Simulation summary

formula	symmetry	case	method	remark	result
zinc-blende GaP	F-43m	interstitial Si, in the lowest form on its migration path	PBEsol	a rival form or path lies close; not checked against measurements	isotropic principal value of the elastic dipole (positive if it expands the crystal) (charge +2, Fermi level at the valence band top) 11.5 eV
the gas-phase dissociation SiH2(NEtMe)⁻ → SiH2⁻ + NEtMe	-	-	ωB97M-V//ωB97X-D3(BJ)	not checked against measurements	dissociation energy at 0 K 3.03 eV
bare WC(0001), ending in W versus amorphous HfO2 with 6.7 OH per nm²	-	initial uptake of tetrakis(dimethylamido)hafnium with no inhibitor, precursor at 10 Pa	transition-state theory on optB88-vdW//r²SCAN+rVV10 (no better than guessing on published processes)	r2SCAN+rVV10 missed its lab check on sticking probabilities; first steps on ideal surfaces, not a film's selectivity; one patch of a glass that a learned potential made; this approach missed its lab check on selectivity; uptake on WC(0001) may be too high	log10 of the uptake rate on WC(0001) over that on HfO2 (150 °C) 0.0; log10 of the uptake rate on WC(0001) over that on HfO2 (250 °C) 0.0; log10 of the uptake rate on WC(0001) over that on HfO2 (350 °C) 0.0
gas-phase reaction W(CO)5(PF3) → W(CO)5 + PF3	-	-	PBE0-D3(BJ)	-	W-P distance to the leaving ligand in the reactant 2.370 Å; total Wiberg-Mayer bond order to the leaving ligand 0.66; relaxed force constant of the bond that breaks 189 N/m; Bader charge on the leaving ligand in the reactant -0.10 e; electronic dissociation energy to unrelaxed fragments 205 kJ/mol